First-principles data

Calculations on thallium bismuth selenide (TlBiSe2) (space group R-3m, No. 166) with r²SCAN yield an electronic permittivity of 15.71, a lowest optical vibration at Γ of 40 cm⁻¹ and a top vibration frequency of 159 cm⁻¹.
With r²SCAN, we obtain for chalcopyrite cadmium silicon phosphide an electronic permittivity of 9.60.
With r²SCAN, we obtain for lead bromide iodide (PbIBr) (space group Pnma, No. 62) an electronic permittivity of 6.77.
With r²SCAN, we obtain for K2Se5 (space group Cmcm) an electronic permittivity of 8.35.
Calculations on BeB2S4 (space group Pna21, No. 33) with r²SCAN yield an electronic permittivity of 6.02, a lowest optical vibration at Γ of 120 cm⁻¹, a highest vibration at Γ, with the longitudinal shift of 791 cm⁻¹ and a mean frequency of the polar vibrations of 557 cm⁻¹.
With r²SCAN, we obtain for AsPS3 (space group P1, No. 1) an electronic permittivity of 6.11.
Calculations on Na3AgBr4 (space group Pm-3m) with r²SCAN yield an electronic permittivity of 3.33, a lowest optical vibration of 38 cm⁻¹, a highest vibration at Γ, with the longitudinal shift of 198 cm⁻¹ and a frequency of Ag in step with its own copies of 50 cm⁻¹.
With r²SCAN, we obtain for ScGa(CN2)3 (space group P-6c2, No. 188) an electronic permittivity of 4.10, a lowest optical vibration at Γ of -8 cm⁻¹ and a highest vibration at Γ, with the longitudinal shift of 2284 cm⁻¹.